First-principles data

formula; space group; system; theory; remark; result
ordered Hf0.8Zr0.2Se2; P-3m1, no. 164; -; rev-vdW-DF2; -; formation energy -1.4 eV per atom
Cd3Zn3S5Te; P3m1; Al substituting for Zn (site 1 of 3), 1 in 9; DFT (PBE); doubtful: the moment doesn't fit the electron count, so bands are partly filled on this k-mesh; "net spin moment of the cell 0.552 μB; largest spin moment on one atom 0.026 μB"
AuCu2Sn (001); Cmcm, no. 63; film thickness 8.8 Å; PET-OMAD-S (machine-learned potential); -; surface energy 0.9 J/m²
body-centered cubic Li; -; neutral vacancy (Vac_Li), 54-site supercell; DFT (PBEsol); -; density of states within about 0.4 eV of the Fermi level 0.486 states/eV per atom
AlPO4; I-4; (100) surface, 5.1 Å film; PET-OMat-S (machine-learned potential); -; surface energy 0.5 J/m²
Ru2CoNiAl4; R-3m, no. 166; -; DFT (PBE); -; density of states within about 0.4 eV of the Fermi level 0.253 states/eV per atom
B2AsSb (11-20); R3m, no. 160; film thickness 8.9 Å; hybrid DFT (HSE06); -; electron affinity 4.3 eV
ScInAl2O6; R3; Zn substituting for Al (site 1 of 2), 1 in 8; DFT (r2SCAN); -; "net spin moment of the cell 1 μB; largest spin moment on one atom 0.117 μB"